Calculated properties

InGaZnO4 in the amorphous state, reaction Ga-O + HBr → Ga-Br + H-O of one molecule with one Ga-O bond, lowest of all such bonds tested; r²SCAN on r²SCAN+rVV10 geometries (remark: the same calculation in r2SCAN+rVV10 missed its lab check on reaction energies; a learned potential made the glass; the search is unsure in glasses with a metal; includes a lasting rearrangement of the glass); reaction energy ΔE referenced to the isolated molecule and the bare glass, negative if favorable -0.44 eV
the aqueous cleavage of the Ga-P bond of Ga(OH)2(H2O)-PH2 (a cluster model of GaP) by HF, no further explicit waters, etchant at 1 mol/L, a path on which the metal first binds the new group; r²SCAN-D4/SMD//B3LYP-D4 (remark: this method missed its lab check; in ωB97M-V/SMD it lies below a neighboring minimum, so is no barrier from that side; includes the metal's uptake of water; the metal may hold too few waters); Gibbs energy ΔG of the Ga–P bond-breaking transition state TS3 at 25 °C referenced to infinitely separated reactants -33.5 kJ/mol
gaseous Mg2(C8H11N2)2(tBu)2 in the saturated vapor over solid Mg2(C8H11N2)2(tBu)2 (C8H11N2 has SMILES CC(C)N=Cc1ccc[n-]1), molecular crystal, space group P-1, 1 formula unit per primitive cell; r²SCAN+rVV10//rev-vdW-DF2 (remark: the same calculation in rev-vdW-DF2 missed its lab check on differences between like compounds; melting and decomposition are ignored); mol. frac. at temp. where VP is 1 Torr 0.24
near-interface As_Ga in the Al2O3/As-terminated In0.5Ga0.5As(001) system, at a depth of 2.3 Å in In0.5Ga0.5As, measured from interface 1 between its upper As-terminated (001) face and Al2O3; DFT (r2SCAN) (remark: one site in one model; shallow levels aren't counted); stable charge state at the VBM of In0.5Ga0.5As 1 e; stable charge state for the Fermi level at the In0.5Ga0.5As conduction band minimum 0.00 e